DFT results

| compound | symmetry | functional | result |
|---|---|---|---|
| Y2Au3Ga6 | P-62m | r2SCAN | resistivity × MFP, worst axis 31.6 ×10⁻¹⁶ Ω m² |
| tetragonal Zn₄Ni₅Nb | P4/mmm, no. 123 | r2SCAN | resistivity × MFP, worst axis 11.2 ×10⁻¹⁶ Ω m² |
| orthorhombic In₃Mg₂Ba | Cmcm, no. 63 | r2SCAN | resistivity × MFP, worst axis 29.1 ×10⁻¹⁶ Ω m² |
| tetragonal SnY₅Te₄ | I4/m, no. 87 | r2SCAN+rVV10 | resistivity × MFP, worst axis 21.3 ×10⁻¹⁶ Ω m² |
| SmNiGa4 | Cmcm | r2SCAN | resistivity × MFP, worst axis 26.6 ×10⁻¹⁶ Ω m² |
| rhombohedral Y₈PSe₄S₃ | R3̄m, no. 166 | r2SCAN | resistivity × MFP, worst axis 32.7 ×10⁻¹⁶ Ω m² |
| orthorhombic RhTiZr | Imma, no. 74 | r2SCAN | resistivity × MFP, worst axis 16.4 ×10⁻¹⁶ Ω m² |
| monoclinic PdAc₂LiO₆ | P2₁/c, no. 14 | r2SCAN | resistivity × MFP, worst axis 53.9 ×10⁻¹⁶ Ω m²; spin polarization P of the electric current -100 % |
| orthorhombic WPuC₂ | Pnma, no. 62 | r2SCAN | resistivity × MFP, worst axis 310 ×10⁻¹⁶ Ω m² |
| orthorhombic Zr₄CO | Pnc2, no. 30 | r2SCAN | resistivity × MFP, worst axis 29.5 ×10⁻¹⁶ Ω m² |
| tetragonal AlZn₅Ba₄ | I4mm, no. 107 | r2SCAN | resistivity × MFP, worst axis 80.5 ×10⁻¹⁶ Ω m²; spin polarization P of the electric current 84 % |
| tetragonal Ir₉CoMn₂ | P4/mmm, no. 123 | r2SCAN | resistivity × MFP, worst axis 19.5 ×10⁻¹⁶ Ω m² |
| AgSb | P-1 | r2SCAN | resistivity × MFP, worst axis 55.8 ×10⁻¹⁶ Ω m² |
| hexagonal Al₂Cu₃Zr₃ | P6̄2m, no. 189 | r2SCAN | resistivity × MFP, worst axis 30.3 ×10⁻¹⁶ Ω m² |
| orthorhombic Rh₄Zr₃Ge₄ | Immm, no. 71 | r2SCAN | resistivity × MFP, worst axis 29.0 ×10⁻¹⁶ Ω m² |
| tetragonal Ga₄PdBa₂Ge₃ | P4̄m2, no. 115 | r2SCAN | resistivity × MFP, worst axis 84.3 ×10⁻¹⁶ Ω m² |